{"compound": "GeO2, doped with 10^15 cm⁻³ Al, grown at 1200 °C with anion share 1 and 10^0 bar of hydrogen, annealed at 1000 °C", "method": "VASP (PBEsol)", "remark": "hydrogen from H2 or its compound with the anion, whichever gives it the lower chemical potential", "acceptor level [eV]": 0.112}